Computed values

Compound & Space group & Case & Functional & Result & measured \\
\hline
LiSr2Rh3 & R-3m & - & PBEsol & ρ 7.21 g/cm³; density of states at the Fermi level 0.90 per eV per atom & - \\
Ag2BaS2 & P-3m1 & - & HSE06 & calculated minimum direct band gap 1.97 eV & - \\
Fe3GeTe2 & P6_3/mmc, No. 194 & - & PBE & ρ 6.75 g/cm³; formation energy ΔEcp relative to the most competing phases 21 meV/atom; cohesive energy (E_coh) 4.01 eV/atom; density of states at the Fermi level 0.54 per eV per atom & density = 7.3 g/cm³ (hexagonal, calculated from X-ray cell) \\
Pa2RbCsSe6 & Fm-3m, No. 225 & - & HSE06 & calculated band gap 1.56 eV & - \\
Ir3Rh2Si3 & Pbam, No. 55 & - & PBE & ρ 13.13 g/cm³; formation energy ΔEcp relative to the most competing phases 68 meV/atom; cohesive energy (E_coh) 6.49 eV/atom; density of states at the Fermi level 0.46 per eV per atom & - \\
Mn2USi2 & I4/mmm, No. 139 & - & r²SCAN & maximum local moment m_max 3.20 Bohr magnetons; saturation magnetization 0.00 T; modulus of the electron spin polarization P(EF) 0.0 %; energy gain of the FM state over the most stable alternative spin configuration -89 meV per magnetic atom & - \\
Li3Nd2LuSe2S4 & P-3m1 & (0001) surface & r²SCAN & surface energy 0.32 J/m2 & - \\
Sr4CoO5 & R-3m & - & r²SCAN+U & ρ 4.62 g/cm³; formation energy ΔEcp relative to the most competing phases 67 meV/atom & - \\
As8S14 & P-1 & - & r²SCAN+rVV10 & ρ 3.24 g/cm³; formation energy ΔEcp relative to the most competing phases 87 meV/atom; cohesive energy (E_coh) 3.14 eV/atom & - \\
Al2Cs2Sb2O7 & P-3m1, No. 164 & - & r²SCAN+rVV10 & rigidity modulus 26 GPa; modulus of elasticity 67 GPa & - \\
PtMo4B4 & P222_1, No. 17 & - & PBE & atomic volume 11.0 Å^3/atom & - \\
TaNdO4 & Cmc2_1, No. 36 & - & r²SCAN+rVV10 & formation energy per atom -3.50 eV/atom & - \\
Ni2Sc5Te2 & Cmcm, No. 63 & - & PBE & ρ 5.23 g/cm³; formation energy ΔEcp relative to the most competing phases 19 meV/atom; cohesive energy (E_coh) 4.65 eV/atom; density of states at the Fermi level 1.12 per eV per atom & - \\
TiBaO3 & P4_1, No. 76 & - & r²SCAN & calculated band gap 2.80 eV & TiBaO3 (tetragonal, P4mm): band gap = 3.26 eV (298 K) \\
P8Se12 & P-1, No. 2 & - & r²SCAN+D4 & formation energy per atom -0.02 eV/atom & - \\
CsLaW2O8 & P4/nnc & - & HSE06 & total magnetic moment per atom 0.00 μB/atom & - \\
ZnKP & R-3m, No. 166 & - & r²SCAN+rVV10 & ρ 2.98 g/cm³; formation energy ΔEcp relative to the most competing phases 114 meV/atom; cohesive energy (E_coh) 2.52 eV/atom & - \\
FeBa2F6 & I4/mmm, No. 139 & - & r²SCAN & maximum local moment m_max 3.32 Bohr magnetons; saturation magnetization 0.00 T; energy gain of the FM state over the most stable alternative spin configuration -51 meV per magnetic atom & ordered moment = 3.46 μB (for Fe, 4.2 K) \\
TcNiO3 & R3c, No. 161 & - & r²SCAN+rVV10 & maximum local moment m_max 1.56 Bohr magnetons; saturation magnetization 0.00 T; energy gain of the FM state over the most stable alternative spin configuration -138 meV per magnetic atom & - \\
AlCa3P3 & Pnma, No. 62 & - & r²SCAN+rVV10 & total magnetic moment per atom 0.00 μB/atom & - \\
NbLaSiO & P4/nmm, No. 129 & - & r²SCAN & atomic volume 20.1 Å^3/atom & - \\
SnRbBSe3 & Cm, No. 8 & - & r²SCAN+rVV10 & atomic volume 31.3 Å^3/atom & - \\
ReV2O6 & P4_2/mnm, No. 136 & - & r²SCAN & current spin polarization along the optimal direction 0.0 %; largest altermagnetic band splitting 0.00 eV; mean altermagnetic band splitting 0.000 eV; energy gain of the most stable altermagnetic configuration over the lowest non-altermagnetic one -35.1 meV per magnetic atom & - \\
wurtzite-stannite HgAg2GeS4 & - & - & HSE06 & calculated minimum direct band gap 1.32 eV & - \\
Sr2ThO4 & Pbam & - & r²SCAN & atomic volume 17.1 Å^3/atom & - \\
ZrCaGeO5 & P-1, No. 2 & - & HSE06 & calculated minimum direct band gap 5.68 eV & - \\
MnCl2 & P4_2/mnm, No. 136 & - & r²SCAN+U+rVV10 & calculated band gap 3.95 eV & - \\
ordered Hf0.75Zr0.25C & Pm-3m, No. 221 & - & r²SCAN & formation energy per atom -1.06 eV/atom & - \\
Li2InGaTe4 & Pm & - & HSEsol & calculated minimum direct band gap 1.58 eV; ρ 4.83 g/cm³; formation energy ΔEcp relative to the most competing phases 15 meV/atom & - \\
OsNpSi & Pnma, No. 62 & - & r²SCAN & ρ 14.13 g/cm³; formation energy ΔEcp relative to the most competing phases -48 meV/atom; cohesive energy (E_coh) 6.35 eV/atom; density of states at the Fermi level 0.64 per eV per atom & - \\
ZnLi2O2 & Fdd2, No. 43 & - & HSE06 & calculated minimum direct band gap 4.25 eV & - \\
AgCaF5 & C2/c & no spin & r²SCAN & ρ 3.75 g/cm³; cohesive energy (E_coh) 3.80 eV/atom & - \\